Computed values

1. interstitial H in amorphous InGaZnO4, mean over samples, Fermi level at the conduction band minimum, against ½H2: r2SCAN (remark: a learned potential made the glass; the activation energy is too high, to judge by measurements) formation plus migration energy for long-range diffusion, from the lowest-energy site, charge state +1 0.05 eV
2. H_i in a-In-Zn-O (In:Zn = 1:1), EF at CBM, ½H2 as reference state, 162-atom structure no. 7: HSE06 (remark: a learned potential made the glass; the activation energy is too high, to judge by measurements) formation plus migration energy for long-range diffusion, from the lowest-energy site, charge state +1 -0.28 eV
3. H_i in a-In-W-O (In:W = 14:1), EF at CBM, ½H2 as reference state, 156-atom structure no. 5: HISS (remark: a learned potential made the glass; the activation energy is too high, to judge by measurements on In-Ga-Zn oxides) formation plus migration energy for long-range diffusion, from the lowest-energy site, charge state +1 0.19 eV